{"compound": "rutile GeO2 (P42/mnm) with Cl on 3.12% of the O sites (2.2×10²¹ cm⁻³)", "system": "periodic array of neutral dopants, at the undoped r2SCAN lattice, no spin-orbit coupling", "method": "DFT-r2SCAN", "remark": "not checked against measurements", "εF − εc for the undoped host with a jellium background at matched electron concentration [eV]": 1.572}
{"compound": "amorphous form of Ga2O3", "system": "Ga atom (neighbours O at 1.83, 1.84, 1.85 and 1.92 Å; nearest metal Ga at 2.82 Å; 7.32 Å from the defect) at an O vacancy holding one H (charge 0; as H on metal; the missing O was bonded to 3 Ga; nearest metals Ga at 1.8 Å, Ga at 2.3 Å, Ga at 2.8 Å, Ga at 3.1 Å and Ga at 3.6 Å)", "method": "DFT-r2SCAN", "remark": "a learned potential made the glass; this form is never the stable one in HSE06", "s-projected atomic spin population (PAW sphere) [electrons]": 0.004, "p component of the local spin magnetization in the PAW sphere [electrons]": 0.002, "d-orbital spin population in the atom's PAW sphere [electrons]": 0.000}
{"compound": "amorphous In-Ga-Zn oxide (In:Ga:Zn = 2:1:2)", "system": "O atom (bonded to 2 In and 1 Zn at 2.01 to 2.06 Å), defect-free, quenched sample 6", "method": "LAK on r²SCAN geometries", "remark": "such values missed their lab check; a learned potential made the glass", "C_Q (e²qQ/h) of ¹⁷O [MHz]": 3.42}
{"compound": "amorphous SiO_x (x = 1.5) in a supercell of composition Si44O66", "system": "reaction Si-O + NH3 → Si-NH2 + H-O of one molecule with one Si-O bond, one typical bond, r = 1.63 Å, θ(Si–O–Si) = 156°, nearest neighbors of attacked Si: 4 O, of leaving O: 2 Si", "method": "PBE0-D3(BJ) on r²SCAN+rVV10 geometries", "remark": "the same calculation in r2SCAN+rVV10 missed its lab check on reaction energies; the glass is a bond-switching model", "ΔE_rxn (vs. free molecule + empty glass, negative = favourable) [eV]": 0.99}
{"compound": "amorphous oxide with a metal composition of In:Ga:Zn = 1:3:2", "system": "O atom (bonded to 2 In and 1 Ga at 1.83 to 2.20 Å), pristine structure from quench run 8", "method": "r²SCAN with semicore states", "remark": "such values missed their lab check; a learned potential made the glass", "C_Q (e²qQ/h) of ¹⁷O [MHz]": 3.50}
{"compound": "C on O's site with added H near the interface of amorphous HfO2 on amorphous In2O3", "system": "6.4 Å into the amorphous In2O3 from interface 1", "method": "DFT-HSE06", "remark": "one site in one model", "net magnetic moment (spin only) in charge state +7 [μ_B]": 0.00}
{"compound": "NbAl3", "space_group": "I4/mmm", "system": "vanadium diffusing by the vacancy mechanism, at an Al lattice site with a paired Al vacancy, rich limits bounded by the pure elements or by spontaneously forming vacancies, no competing compounds included", "method": "RPBE on r²SCAN geometries", "remark": "the same calculation in r2SCAN missed its lab check; an upper bound; diffusion in real samples may be far faster", "diffusion activation energy at the equilibrium vacancy concentration under Nb-rich conditions [eV]": 2.39, "diffusion activation energy at the equilibrium vacancy concentration under Al-rich conditions [eV]": 2.95}
{"compound": "bare Co(0001)", "system": "I atom (bonded to Hf, and to 3 Co of the surface) of intact adsorbed HfI4, coverage 1.19 per nm²", "method": "r²SCAN ΔSCF on r²SCAN+rVV10 geometries", "remark": "not checked against measurements", "I 3d5/2 BE shift (after adding the work function of the surface without adsorbates, reference: I attached to Hf in HfI4 vapor) [eV]": -1.27, "I 3d5/2 BE shift, initial-state part (adsorbate-free surface WF added, reference: I bonded to Hf in gas-phase HfI4) [eV]": 1.15, "electronic relaxation part of the work-function-corrected iodine 3d5/2 XPS shift vs. I attached to Hf in HfI4 vapour (Φ of the adsorbate-free surface added) [eV]": -2.42}
{"compound": "hydroxylated (0001) surface of wurtzite ZnO with 5.6 bridging OH groups per nm²", "system": "surface Zn atom (bonded to 3 O, and to O of the adsorbate; 1.3 Å below the adsorbate-free surface's top heavy atom) beside intact adsorbed CO, surface concentration Γ = 0.92 nm⁻²", "method": "r²SCAN on r²SCAN+rVV10 geometries", "remark": "the slab has an unscreened polarization field; a bond of the surface opens", "ground-state q_Bader(Zn) [e]": 1.30, "final-state Bader charge of Zn, including the core-hole charge [e]": 1.88}
{"compound": "Ca/W co-substituted Pca2₁ ZrO2 (Ca on 3.12% of cation sites, W on 3.12% of cation sites)", "system": "0 GPa, one Zr30CaWO64 quasirandom supercell, lowest of the unconstrained ferroelectric switching paths found, 32 formula units", "method": "r²SCAN+rVV10", "remark": "not checked against measurements", "energy barrier for polarization reversal [meV per formula unit]": 20.2}
{"compound": "the sublimation 1/2 Ga2(CH2SiMe3)4(OSiMe3)2(s) → GaC11H31OSi3(g) (CH2SiMe3 has SMILES C[Si](C)(C)[CH2-])", "system": "molecular crystal, space group P-1, 2 formula units per primitive cell, hypothetical packing copied from the In analogue", "method": "PBE0-D4//rev-vdW-DF2", "remark": "the same calculation in rev-vdW-DF2 missed its lab check on differences between like compounds", "ΔE_sub (static, no vibrations) [kJ mol⁻¹]": 157.8, "heat of sublimation at 298 K (approximated as static energy − 2RT) [kJ mol⁻¹]": 152.8}
{"compound": "gas-phase ligand exchange between CoCl2 and SiH(CH3)3 to form CoHCl and SiCl(CH3)3", "method": "r²SCAN-D4//ωB97X-D3(BJ)", "remark": "not checked against measurements", "ΔH_rxn at 298 K [kJ mol⁻¹]": 51.2}
{"compound": "third first-order saddle point for HF2⁻-induced rupture of the Si-Si bond in a SiH2(SiH3)-SiH3 cluster representing silicon, in aqueous solution", "system": "2 further explicit waters, etchant at 1 mol/L, associative path; at this point: Si-O forms and 2 H transfers", "method": "B3LYP-D4/C-PCM", "Si–Si distance to the leaving group [Å]": 4.023, "magnitude of the imaginary vibrational frequency [cm⁻¹]": 569, "Si-O distance (forming bond) [Å]": 2.514, "attack angle relative to the bond to the leaving group [degrees]": 100}
{"compound": "amorphous oxide with a metal composition of In:Ga:Zn = 1:3:6", "system": "Ga atom (bonded to 4 O at 1.83 to 1.89 Å) (the 3rd highest in coupling of 3 such), pristine structure from quench run 5", "method": "r²SCAN with semicore states", "remark": "such values missed their lab check; a learned potential made the glass; the sign means little, as η is near 1", "⁷¹Ga quadrupolar coupling constant C_Q [MHz]": -17.6}
{"compound": "AlN", "system": "(Ti_{Al} + Be_{Al}) complex, charge +1, spin 1/2, about Cs symmetry, nucleus: N with 4 Al at 1.89 Å, 2.89 Å from the atom with the most spin", "method": "DD-PBE0 on HSE06 geometries", "a_iso(¹⁴N) [MHz]": 3.48, "nitrogen-14 anisotropic hyperfine parameter (A∥ − a)/2 [MHz]": 2.55, "¹⁴N nuclear quadrupole coupling constant [MHz]": 0.22, "N↑ − N↓ in the atom's Voronoi cell [electrons]": 0.044}
{"compound": "HfSiO4", "space_group": "I41/amd", "system": "vacancy of Si, charge +2, spin 2, about Cs symmetry, nucleus: O with 2 Hf at 2.08 to 2.13 Å and 1 O at 2.20 Å, with the most spin", "method": "DFT-HSE06", "remark": "a lower, rearranged state exists; the state is in doubt", "oxygen-17 hyperfine interaction tensor eigenvalue closest to zero [MHz]": 18.7, "oxygen-17 hyperfine interaction tensor eigenvalue with the middle absolute value [MHz]": 18.8, "¹⁷O principal hyperfine coupling constant (largest in magnitude) [MHz]": -77.9, "core correction A1c to the ¹⁷O Fermi-contact hyperfine coupling [MHz]": 27.7}
{"compound": "vapor-phase BCl3 addition to WOF4 producing W(BCl2O)ClF4", "method": "ωB97M-V//ωB97X-D3(BJ)", "Eckart transmission coefficient for the highest-energy transition state at 100 °C": 1, "Eckart transmission coefficient for the highest-energy transition state at 200 °C": 1, "Eckart transmission coefficient for the highest-energy transition state at 300 °C": 1, "Eckart transmission coefficient for the highest-energy transition state at 400 °C": 1}
{"compound": "a-Ga-Zn-O (cation ratio Ga:Zn = 1:1)", "system": "Zn atom (bonded to 5 O at 2.01 to 2.25 Å), pristine structure from quench run 7", "method": "LAK on r²SCAN geometries", "remark": "such values missed their lab check; a learned potential made the glass", "⁶⁷Zn quadrupolar coupling constant C_Q [MHz]": 15.1}
{"compound": "initially bare amorphous InGaZnO4 surface modified by 12.0 added HCl per nm²", "system": "recoil ejection of Ga(OH2) from the surface, outward normal recoil of the entire Ga(OH2) group, E = 20.41 eV (4 Ga-O bonds to the substrate, Ga depth 6.90 Å from the topmost atom), 1.16 nm² lateral cell, 0 K, 1 trajectory, ejected fragment = kicked atoms + ligands carried along − any that split off", "method": "r²SCAN molecular dynamics", "remark": "may be off, as the trajectory didn't conserve energy well; a learned potential made the glass", "total on-site magnetic moment of the departing fragment's atoms at 78.57 fs [μ_B]": 0.00, "total on-site magnetic moment of the departing fragment's atoms at 95.56 fs [μ_B]": 0.00, "total on-site magnetic moment of the departing fragment's atoms at 122.76 fs [μ_B]": 0.00, "total on-site magnetic moment of the departing fragment's atoms at 147.21 fs [μ_B]": 0.00, "total on-site magnetic moment of the departing fragment's atoms at 165.12 fs [μ_B]": 0.00, "total on-site magnetic moment of the departing fragment's atoms at 180.3 fs [μ_B]": 0.00}
{"compound": "(0001)-oriented hexagonal La2O3 with a hydroxylated surface carrying 10.0 OH sites per nm²", "system": "surface O atom (bonded to 2 H and 2 La; donating an H bond to Cl, donating an H bond to O; 0.2 Å above the adsorbate-free surface's top heavy atom) beside intact adsorbed MoO2Cl2, surface concentration Γ = 0.83 nm⁻²", "method": "r²SCAN ΔSCF on r²SCAN+rVV10 geometries", "remark": "its lab check passed, but had no case like this; one of several forms of this termination; the surface is metastable, as it has a lower form; partly dissociated, with a bond stretched by over 18%; the substrate's O line converged slowly; a bond of the surface opens; a little less sure, as it converged slowly", "O 1s CLS relative to the substrate component [eV]": 4.04, "core-hole screening contribution to the O 1s BE shift relative to the substrate signal [eV]": 1.84}
{"compound": "monoclinic ZrO2", "space_group": "P21/c", "system": "Ga on Zr's site next to Nb on Zr's site, charge -1, spin 1/2, about C1 symmetry, nucleus: O with 3 Zr at 2.15 to 2.27 Å and 1 Nb at 2.25 Å, 2.25 Å from the atom with the most spin", "method": "DD-PBE0 on HSE06 geometries", "a_iso(¹⁷O) [MHz]": 0.84, "anisotropic ¹⁷O hyperfine coupling constant b (A∥ = a + 2b) [MHz]": -2.49, "CQ(¹⁷O) [MHz]": 0.75, "N↑ − N↓ in the atom's Voronoi cell [electrons]": 0.021}
{"compound": "MgO", "system": "(N_{O} + Al_{Mg}) complex, charge +1, spin 1/2, about C2v symmetry, nucleus: Mg with 5 O at 2.10 to 2.11 Å and 1 N at 2.24 Å, 2.24 Å from the atom with the most spin", "method": "DFT-HSE06", "remark": "the isotropic part lacks core polarization", "smallest-magnitude principal value of the ²⁵Mg hyperfine tensor [MHz]": 1.88, "principal value of A(²⁵Mg) with the second-largest magnitude [MHz]": 2.36, "largest-magnitude ²⁵Mg A-tensor eigenvalue [MHz]": 2.42}
{"compound": "an O vacancy with added H near the interface of amorphous SiO2 on β-Ga2O3(-201)", "system": "1.0 Å into the β-Ga2O3 from interface 1", "method": "HISS", "remark": "one site in one model; the passivant doesn't stay bonded at the defect; an unsure charge correction; its depth differs with its charge; not checked against measurements", "passivation reaction energy (negative if exothermic) exchanging atoms with H2 molecules (Fermi level at mid-gap of β-Ga2O3) [eV]": -1.27}
{"compound": "gas-phase formation of SiCl3SiF3 and HF from SiF4 and SiHCl3 by silylation", "method": "r²SCAN-D4//ωB97X-D3(BJ)", "remark": "not checked against measurements", "H(TS) − H(separated reactants) at 298 K on the singlet (S = 0) surface [kJ mol⁻¹]": 286.4}
{"compound": "gaseous Si(NMe2)(OMe)3", "system": "name: (dimethylamino)trimethoxysilane", "method": "G0W0@ωB97X-D3(BJ)//ωB97X-D3(BJ)", "EB of occupied level 1 (numbered from the HOMO, degenerate levels grouped) [eV]": 8.8, "EB of occupied level 2 (numbered from the HOMO, degenerate levels grouped) [eV]": 10.8, "EB of occupied level 3 (numbered from the HOMO, degenerate levels grouped) [eV]": 11.2, "EB of occupied level 4 (numbered from the HOMO, degenerate levels grouped) [eV]": 11.5, "EB of occupied level 5 (numbered from the HOMO, degenerate levels grouped) [eV]": 11.8, "EB of occupied level 6 (numbered from the HOMO, degenerate levels grouped) [eV]": 12.1}
{"compound": "reaction Al(dmap)I* → Al(dmap)* + I* on Al-terminated Ni2Al3(10-11)", "system": "dmap: 1-dimethylamino-2-propoxide", "method": "optB88-vdW//rev-vdW-DF2", "remark": "the same calculation in rev-vdW-DF2 missed its lab check", "ETS − EIS, with the adsorbed reactant as initial state [eV]": 0.27}
{"compound": "a-In-Ga-O (cation ratio In:Ga = 3:1)", "system": "13 O atoms (those within 4 Å of the defect) at an O vacancy (charge 0; the missing O was bonded to 3 In and 1 Ga; nearest metals In at 1.7 Å, In at 2.0 Å, Ga at 2.4 Å, In at 2.7 Å and In at 3.6 Å)", "method": "DFT-r2SCAN", "remark": "not checked against measurements; a learned potential made the glass", "average initial-state O 1s core-level binding energy shift relative to the same atoms in the defect-free structure [eV]": 0.02}
{"compound": "single B atom on free-standing monolayer 1H-WSe2 with two Se vacancies, one per face, as close together as possible", "system": "at its landing site", "method": "r²SCAN+rVV10", "remark": "bonds of the sheet break open", "calculated Γ-point energy gap Eg in a supercell with 79 sheet atoms [eV]": 0.36}
{"compound": "amorphous oxide with a metal composition of In:Ga:Zn = 10:1:1", "system": "H atom (of a hydroxyl; nearest O at 0.989 and 1.79 Å; its O has In at 2.14 Å (which has 6 O), In at 2.25 Å (6 O), In at 2.30 Å (6 O)) at interstitial H (charge +1; as a hydroxyl; nearest metals In at 2.4 Å, In at 2.6 Å, In at 2.7 Å, In at 2.8 Å and In at 3.1 Å)", "method": "LAK on r²SCAN geometries", "remark": "such values missed their lab check, which had only other elements; a learned potential made the glass", "²H NMR quadrupolar coupling parameter C_Q [MHz]": 0.223, "quadrupole asymmetry parameter η": 0.06}
{"compound": "a-In-Ga-O (cation ratio In:Ga = 1:5)", "system": "O atom (bonded to 3 Ga; 2.82 Å from the defect) at an O vacancy (charge +2; the missing O was bonded to 1 In and 2 Ga; nearest metals Ga at 2.2 Å, In at 2.3 Å, Ga at 2.7 Å, Ga at 2.9 Å and Ga at 3.3 Å)", "method": "HSE06 on r²SCAN geometries", "remark": "such values missed their lab check; a learned potential made the glass", "C_Q (e²qQ/h) of ¹⁷O [MHz]": 6.12}
{"compound": "HfB2", "space_group": "P6/mmm", "system": "tungsten diffusing by the vacancy mechanism, substituting for Hf, as a complex with a vacant Hf site", "method": "RPBE on r²SCAN geometries", "remark": "the same calculation in r2SCAN missed its lab check; may not be converged with the cell's size; a lower path may be missing", "diffusion activation energy at constant vacancy concentration [eV]": 6.14}
{"compound": "zinc-blende GaP", "space_group": "F-43m", "system": "Mg on Ga's site next to a vacancy of Ga, charge -2, atom: Mg with 4 P at 2.47 to 2.69 Å, part of the defect", "method": "DFT-r2SCAN", "Mg Bader charge q (ground state) [e]": 1.56}